{"compound": "BaFe2O4", "space_group": "Ama2", "method": "PET-OMat, harmonic (on a structure that the potential relaxed and DFT didn't)", "lowest zone-center optical phonon frequency (MLIP, imaginary shown as negative) [1/cm]": -46, "highest zone-centre mode wavenumber from an ML force field neglecting LO/TO splitting [1/cm]": 730, "lowest phonon frequency at cell-doubling wavevectors from a machine-learning potential (negative if imaginary) [1/cm]": -2, "imaginary soft-mode frequency from an ML potential (most negative value, 0 if none) [1/cm]": -46, "upper limit of the phonon spectrum predicted by an ML potential [1/cm]": 744}
{"compound": "cubic Cs2RbAlBr6", "space_group": "Fm-3m, cubic", "method": "a learned potential, harmonic, on a structure that the potential relaxed and DFT didn't", "lowest zone-center optical phonon frequency (MLIP, imaginary shown as negative) [1/cm]": -24, "highest zone-centre mode wavenumber from an ML force field neglecting LO/TO splitting [1/cm]": 302, "lowest phonon frequency at cell-doubling wavevectors from a machine-learning potential (negative if imaginary) [1/cm]": -22, "imaginary soft-mode frequency from an ML potential (most negative value, 0 if none) [1/cm]": -24, "upper limit of the phonon spectrum predicted by an ML potential [1/cm]": 336}
{"compound": "U2Nb", "space_group": "P6/mmm", "method": "PET-OMat, harmonic (on a structure that the potential relaxed and DFT didn't)", "lowest zone-center optical phonon frequency (MLIP, imaginary shown as negative) [1/cm]": 71, "highest zone-centre mode wavenumber from an ML force field neglecting LO/TO splitting [1/cm]": 180, "lowest phonon frequency at cell-doubling wavevectors from a machine-learning potential (negative if imaginary) [1/cm]": -64, "imaginary soft-mode frequency from an ML potential (most negative value, 0 if none) [1/cm]": -64, "upper limit of the phonon spectrum predicted by an ML potential [1/cm]": 217}
{"compound": "orthorhombic GdO(OH)", "space_group": "Pnma, orthorhombic", "method": "PET-OMat, harmonic (on a structure that the potential relaxed and DFT didn't)", "lowest zone-center optical phonon frequency (MLIP, imaginary shown as negative) [1/cm]": 64, "highest zone-centre mode wavenumber from an ML force field neglecting LO/TO splitting [1/cm]": 3421, "lowest phonon frequency at cell-doubling wavevectors from a machine-learning potential (negative if imaginary) [1/cm]": 32, "imaginary soft-mode frequency from an ML potential (most negative value, 0 if none) [1/cm]": 0, "upper limit of the phonon spectrum predicted by an ML potential [1/cm]": 3441, "mean phonon frequency ⟨ω⟩ (MLIP) [1/cm]": 614}